compound  space group  system  functional  remark  result  observed
NaInF4  R-3m  Cd substituting for In, 1 in 4  LDA  doubtful: a missing or small moment may come from starting with too little spin, or none  net spin magnetic moment per cell 0.000 μ_B; maximum local spin moment 0.000 μ_B  -
PtSTe  P-3m1  neutral S-on-Pt antisite (next to 6 S), 24-atom cell, from the pure elements  r2SCAN  doubtful: it includes the strain energy of another functional's geometry  defect formation energy 2.22 eV  -
(11-20)-oriented silver chromium disulfide surface  #160  6.9 Å slab  vdW-DF-cx  -  E_vac − E_VBM 4.86 eV  -
(11-20)-oriented BAlP₂ surface  #160  3.5 Å slab  PBEsol  -  average distance from each atom to its closest neighbor 1.982 angstrom; separation of the film's two opposite outermost atomic planes 2.525 angstrom; shortest interatomic distance d_min 1.858 angstrom  -
Al₃GaSb₃Bi  #25  -  PBEsol  -  calculated widest band gap in the vicinity of the Fermi level 0.387 eV; calculated occupied-unoccupied gap 0.387 eV  -
Mo₂S₃Se  #164  V_Mo (q = 0) defect (next to 6 S), 36-atom supercell, elemental reference states  PBE  doubtful: it includes the strain energy of another functional's geometry  defect formation energy 6.45 eV  -
(1 0 0)-oriented InAl₂As₂Sb surface  #44  6.3 Å slab  PET-OMAD-S (machine-learned potential)  -  surface energy per unit area 0.62 J m-2  -
SnSi₃  #156  -  PBE  -  volume per atom 24.0 Å^3/atom  -
CoB  Cmcm  -  PBEsol  -  unit-cell edge length a 2.813 angstrom; unit cell dimension b 7.143 angstrom; lattice parameter c 3.019 angstrom; ρ_calc 7.637 g/cm^3; average distance from each atom to its closest neighbor 1.947 angstrom; shortest interatomic distance d_min 1.841 angstrom  CoB (Pnma): density 7.25 g/cm³ (291 K)
Al₂Bi₂Te₃  #166  Br_Te defect (3-fold site), 1/12 substitution  PET-OMat-S (machine-learned potential)  -  substitutional energy -0.62 eV  -
(11-20)-oriented CoNiCu surface  #156  4.9 Å slab  RPBE  -  density of states N(E) averaged over approximately E_F ± 0.2 eV 1.103 states/eV per atom; spin polarisation near the Fermi level -70.57 %; maximum local spin moment 1.891 μ_B  -
Ga₆Se₃Te₂S  -  Te_Se (q = 0) defect (site 1 of 2) in a sheet, 36-atom supercell  PBEsol  doubtful  EA 3.75 eV  -